{"formula": "monoclinic CsCuMnF6", "sg": "C2/c", "xc": "PBE+U", "maximum spin magnetic moment on a single atom [μB]": 3.820}
{"formula": "monoclinic InGaSSe", "sg": "Pm", "case": "-0.75% axial strain in the [100] direction", "xc": "PBE0@PBE", "computed band-gap energy [eV]": 2.15}
{"formula": "orthorhombic LiFeNbO4", "sg": "Imma", "case": "-1.2% axial strain in the [100] direction", "xc": "LDA", "remark": "doubtful", "electronic density of states near the Fermi level (within about 0.4 eV) [states/eV per atom]": 0.378, "spin polarisation near the Fermi level [%]": -73.15}
{"formula": "cubic W2MnSi", "sg": "Fm-3m", "xc": "PBE", "remark": "not the ground state", "electronic density of states near the Fermi level (within about 0.2 eV) [states/eV per atom]": 0.942, "average band velocity magnitude at E_F [10⁵ m/s]": 3.795, "spin polarisation near the Fermi level [%]": 40.10, "maximum spin magnetic moment on a single atom [μB]": 1.793}